3R-MoS2 (space group R3m), Zn on Mo's site
functional: DD-RSH-CAM
most positive thermodynamically stable charge state: 0.00 e

hexagonal GaN, P interstitial
functional: r2SCAN with HSE06 band edges
remark: a lower state may be missing; the guest may have taken a host atom's site
most positive thermodynamically stable charge state: 5 e

β-Ga2O3 (space group C2/m, #12), Ti interstitial
functional: HSE06
remark: a lower state may be missing; a further charge may be stable; this method missed its lab check
most positive thermodynamically stable charge state: 4 e
minimum stable charge q_min: 0.00 e

monoclinic ZrO2, substitutional Sb impurity at the Zr site
functional: HSE06
remark: this method missed its lab check
most positive thermodynamically stable charge state: 1 e
minimum stable charge q_min: -1 e